First-principles data

According to PET-OMAD-S (machine-learned potential), trigonal AlInScN₃ (P3m1) has a bulk modulus of 210 GPa.
According to r2SCAN, rhombohedral TaNb₂VC₄ (R3m) has a density of states within about 0.2 eV of the Fermi level of 0.386 states/eV per atom.
At the PBEsol level, trigonal Ga₃NPAs (P3m1) (-2.4% (11-20) biaxial strain) shows a density of states within about 0.2 eV of the Fermi level of 0.075 states/eV per atom, an energy relative to the unstrained cell of 11.34 meV/atom and a mean in-plane stress, positive in tension of -4.409 GPa.
According to PBEsol, a two-dimensional structure of SrSbSe₂Cl has an electron affinity of 5.10 eV.
At the PBE0@PBE level, rock salt KF (+2.4% (001) biaxial strain) shows a calculated smallest direct gap of 8.930 eV. Experiment gives unstrained KF (NaCl structure, Fm-3m) a band gap of 11.0 eV (approximate value).
At the r2SCAN+rVV10 level, trigonal ordered VS₀.₅Se₁.₅ (P3m1) (-1% (0001) biaxial strain) shows a magnetic moment of 0.32 μB per atom.
At the PBEsol level, rhombohedral ordered Ga₀.₅Al₀.₅P (R3m) (P = 6 GPa) shows a lattice constant a of 3.779 Å, a lattice constant c of 18.51 Å, a density of 3.452 g/cm³, a mean distance to the nearest neighbour of 2.313 Å, a shortest distance from Al to its first shell of neighbours of 2.315 Å and a longest distance from Al to its first shell of neighbours of 2.319 Å.
According to revPBE+D3(BJ), rhombohedral Al₂BiLaO₆ (R32) (-0.75% (0001) biaxial strain) has a calculated band gap of 2.47 eV.
At the PBEsol level, rhombohedral AlGa₅N₆ (R3) shows an electron effective mass of 0.20 electron masses.
At the r2SCAN level, monoclinic Ni₂CoPtSi₄ (Pm) (at the lattice parameters of PtPdNi₂Si₄) shows a density of states within about 0.2 eV of the Fermi level of 0.296 states/eV per atom.
At the PBE+D3(BJ) level, trigonal ordered In₀.₂₅Ga₀.₇₅Te₀.₂₅Se₀.₇₅ (P3m1) (+3.6% [1-100]/[11-20] shear strain) shows a lowest optical phonon at the zone centre (negative if imaginary) of 18.16 cm⁻¹.
According to PBE, rock salt VN has a density of states within about 0.2 eV of the Fermi level of 0.806 states/eV per atom.